Simulation summary

AlIrCaSr (R3m)
functional: r2SCAN+rVV10
mean Bader charge (Sr): 1.11 e
mean Bader charge (Ca): 0.94 e
mean Bader charge (Ir): -3.46 e
mean Bader charge (Al): 1.42 e

AgMg2AlSe4 (I-42m)
functional: r2SCAN+rVV10
mean Bader charge (Ag): 0.32 e
mean Bader charge (Mg): 1.65 e
mean Bader charge (Al): 2.24 e
mean Bader charge (Se): -1.47 e

Pd$_5$Sb$_2$Te$_2$ (C2/m)
functional: r2SCAN meta-GGA
mean Bader charge (Pd): -0.25 e
mean Bader charge (Sb): 0.49 e
mean Bader charge (Te): 0.13 e

Ni$_4$ZrP$_2$ (P4$_2$/mnm)
functional: r2SCAN meta-GGA
mean Bader charge (Zr): 1.75 e
mean Bader charge (Ni): -0.02 e
mean Bader charge (P): -0.83 e

Al$_3$Mn$_2$Nb$_3$ (Immm)
functional: r2SCAN meta-GGA
mean Bader charge (Nb): 0.10 e
mean Bader charge (Mn): -0.32 e
mean Bader charge (Al): 0.12 e

SnPtNi$_2$ (P4/mmm)
functional: r2SCAN meta-GGA
mean Bader charge (Ni): 0.02 e
mean Bader charge (Pt): -0.89 e
mean Bader charge (Sn): 0.84 e

C$_{12}$H$_{12}$N$_2$O$_3$ (P-1)
functional: r2SCAN+rVV10
mean Bader charge (C): 0.17 e
mean Bader charge (H): 0.10 e
mean Bader charge (O): -0.75 e
mean Bader charge (N): -0.49 e

ZnCuPtMg (F-43m)
functional: r2SCAN meta-GGA
mean Bader charge (Mg): 1.61 e
mean Bader charge (Pt): -1.69 e
mean Bader charge (Cu): -0.25 e
mean Bader charge (Zn): 0.33 e